formula & system & functional & ΔE$_{mix}$ vs. isostructural 2D GaSe and 2D GaS [meV per atom] \\
\hline
Ga$_4$SeS$_3$ & two-dimensional (2D) nanosheet & SevenNet-l3i5+D3(BJ) (machine-learned potential) & 3.255 \\